First-principles data

[r2SCAN + SOC] C₇H₁₀NO₅P in #2: valence spin splitting = 0.00 meV, valence spin splitting coefficient α = 0.00 eV Å, conduction spin splitting = 0.00 meV, conduction spin splitting coefficient α = 0.00 eV Å
[r2SCAN] Pd₂Mg₃La in #191: states at the Fermi level = 0.50 per eV per atom
[r2SCAN] Zn₂MgBa₆ in #71: net magnetic moment = 0.06 μB/atom
[r2SCAN] Cu₃SiSe₄ in #121: absorption of a small sphere in water (400 to 700 nm) = 4.4 μm²/μm³, absorption of a small sphere in water (700 to 1350 nm) = 17 μm²/μm³
[r2SCAN] CuPd₄La₂Ge₃ in #115: mean Bader charge (La) = 1.63 e, mean Bader charge (Pd) = -0.73 e, mean Bader charge (Cu) = -0.04 e, mean Bader charge (Ge) = -0.10 e
[r2SCAN+rVV10] In₂Pb₃Br₈ in #12: energy above hull = 71 meV/atom, cohesive energy = 2.93 eV/atom, density = 4.98 g/cm³, formation energy with spin-orbit coupling = -0.828 eV/atom
[r2SCAN] ScY₂Ca in #160: colour CIELAB (L*) = 80, colour CIELAB (a*) = 0.00, colour CIELAB (b*) = 2, colour CIELAB (C*) = 2
[r2SCAN+rVV10] C₁₀H₂₀O₄ in #2: electron density of states mass = 2.1 m_e, effective density of conduction states at 300 K = 7.9e+19 per cm³, distance to the next conduction band = 0.41 eV, hole mass = 27 m_e, hole density of states mass = 16 m_e, effective density of valence states at 300 K = 1.5e+21 per cm³
[r2SCAN+rVV10] In₂Hg₅Se₈ in #119: formation energy = -0.39 eV/atom
[r2SCAN] Ta3Nb4Ru in P4/mmm: resistivity times mean free path along worst axis = 16.7 ×10⁻¹⁶ Ω m²
[HSE06] Sr4GeSi in R-3m: computed band gap = 0.76 eV
[r2SCAN+rVV10] AuAgSr₂Sb₂ in #187: permittivity at 633 nm (ε1) = 27, permittivity at 633 nm (ε2) = 13